Formula	Symmetry	Theory	E_f [eV atom⁻¹]
monoclinic ScRh3Co3P4	Pm, monoclinic	PET-OMat-S (machine-learned potential)	-0.8
hexagonal MgSn4O5	P63mc, hexagonal	DFT (PBEsol)	-1.3
Pb2SSe	P4/mmm	rev-vdW-DF2	-0.6
trigonal In2Ga3AlSb6	P3m1, trigonal	DFT (PBE)	-0.1